| formula | symmetry | system | functional | remark | E_form [eV] |
|---|---|---|---|---|---|
| VCuZn6 | P4/mmm | neutral vacancy on the vanadium sublattice, 32 atoms per supercell, pure elements as reference | r²SCAN | doubtful | -0.12 |
| Ta2Ir2AlSb | Fdd2 | neutral vacancy on the aluminum sublattice, 24 atoms per supercell, pure elements as reference | WC | doubtful: it includes the strain energy of another functional's geometry | 5.02 |
| RhNi3Ge4 | Pm | neutral vacancy on the rhodium sublattice, 32 atoms per supercell, pure elements as reference | r2SCAN+rVV10 | - | 1.93 |
| Zr2TiNi9 | P4/mmm | neutral zirconium-on-nickel antisite defect (site 3 of 4), 48 atoms per supercell, pure elements as reference | r²SCAN | - | 2.31 |
| CdI3 | C2 | neutral vacancy on the iodine sublattice (site 1 of 4), 32-atom host supercell, Cd-rich regime | r2SCAN+rVV10 | doubtful: it includes the strain energy of another functional's geometry | 1.42 |
| InAl2As3 | P1 | neutral As vacancy (site 4 of 6), 24-atom cell, from the pure elements | HSE06 | doubtful: it includes the strain energy of another functional's geometry | 3.05 |
| Cs2SeS2 | Cmc2_1 | neutral vacancy on the selenium sublattice, 40 atoms per supercell, pure elements as reference | LDA | doubtful: it includes the strain energy of another functional's geometry | 0.94 |
| Nb2CN | P-6m2 | neutral C vacancy (site 2 of 2), 48-atom cell, from the pure elements | r²SCAN | - | 0.76 |
| Mo2SSe3 | P3m1 | neutral vacancy on the sulfur sublattice, 24 atoms per supercell, pure elements as reference | PET-OMat-S+D3(BJ) (machine-learned potential) | - | 3.68 |
| MoAs | P3m1 | neutral molybdenum self-interstitial, 36-atom host supercell, As-rich regime | PET-OMAD-S (machine-learned potential) | - | 6.65 |
| Ca2Mg6Y | P6/mmm | neutral calcium-on-magnesium antisite defect, 27 atoms per supercell, pure elements as reference | rVV10 | doubtful: it includes the strain energy of another functional's geometry | 0.40 |
| AgZnIn | P3m1 | neutral vacancy on the indium sublattice, 27 atoms per supercell, pure elements as reference | GAM | doubtful: it includes the strain energy of another functional's geometry | 0.80 |
| Mg4Zn3O7 | R3 | neutral O vacancy (site 1 of 3), 28-atom cell, from the pure elements | PBEsol | - | 5.49 |
| La2Pt3AuAl4 | P-4m2 | neutral vacancy on the gold sublattice, 40 atoms per supercell, pure elements as reference | PET-OMat-S (machine-learned potential) | - | 1.24 |
| AuAg | P-3m1 | neutral helium interstitial, 36-atom host supercell, Au-rich regime | PET-MAD-S 1.6 (machine-learned potential) | - | 2.94 |
| AlBN2 | P3m1 | neutral vacancy on the nitrogen sublattice (next to 1 B), 36 atoms per supercell, pure elements as reference | r²SCAN | doubtful | 5.13 |
| ScAsTe | P4/nmm | neutral Sc interstitial, 24-atom cell, from the pure elements | r2SCAN+SOC | doubtful: it includes the strain energy of another functional's geometry | -0.09 |
| Mg6IrPd2 | P-3m1 | neutral vacancy on the magnesium sublattice (next to 3 Ir, 7 Mg and 4 Pd), 36 atoms per supercell, pure elements as reference | rev-vdW-DF2 | doubtful: it includes the strain energy of another functional's geometry | -0.13 |
| FeTeO3F | P2_1/c | neutral copper interstitial, 48 atoms per supercell, pure elements as reference | PBEsol | not the ground state | 0.86 |
| La5Si2Sb | Fmmm | neutral antimony-on-silicon antisite defect (site 2 of 2), 32 atoms per supercell, pure elements as reference | PBEsol | - | -0.66 |
| AgZn4 | I4/mmm | neutral vacancy on the silver sublattice, 25-atom host supercell, Ag-rich regime | SOGGA | doubtful: it includes the strain energy of another functional's geometry | 0.83 |
| Sc3Zr5N8 | R-3m | neutral vacancy on the zirconium sublattice (site 2 of 3), 32 atoms per supercell, pure elements as reference | OFR2 | doubtful: it includes the strain energy of another functional's geometry | 3.94 |
| La8GeSe4S3 | R-3m | neutral germanium self-interstitial, 32 atoms per supercell, pure elements as reference | r2SCAN+D3(BJ) | - | 2.44 |
| InGa3N4 | P-4m2 | neutral vacancy on the indium sublattice, 32 atoms per supercell, pure elements as reference | r2SCAN+D3(BJ) | - | 5.97 |
| TaIrZn2 | I-4m2 | neutral Zn vacancy (site 2 of 2), 32-atom cell, from the pure elements | LDA | doubtful: it includes the strain energy of another functional's geometry | 1.40 |
| Ta4CoSi | P4/mcc | neutral vacancy on the silicon sublattice, 24 atoms per supercell, pure elements as reference | PET-MAD-S 1.6 (machine-learned potential) | - | 3.08 |
| Ti3WSi8 | C222 | neutral vacancy on the silicon sublattice (next to 5 Si, 4 Ti and 1 W), 24 atoms per supercell, pure elements as reference | revTPSS | doubtful: it includes the strain energy of another functional's geometry | 2.55 |
| SrAgIn2Sn | I4mm | neutral Sn-on-In antisite, 25-atom cell, from the pure elements | HSE06 | doubtful: it includes the strain energy of another functional's geometry | 0.34 |
| In3AlP2Sb2 | Amm2 | neutral P-on-Sb antisite (next to 4 In), 32-atom cell, from the pure elements | r2SCAN+SOC | doubtful: it includes the strain energy of another functional's geometry | -0.63 |
| Hf2ZrSn2Se10 | P-1 | neutral Sn vacancy, 30-atom cell, from the pure elements | PET-MAD-S 1.6 (machine-learned potential) | doubtful: it includes the strain energy of another functional's geometry | 3.71 |
| Na2H4AlO4Cl | P4/nmm | neutral chlorine self-interstitial, 48 atoms per supercell, pure elements as reference | TM | doubtful: it includes the strain energy of another functional's geometry | 1.62 |
| Hf2AsP | P63/mmc | neutral As vacancy, 32-atom cell, from the pure elements | PBEsol | - | 3.88 |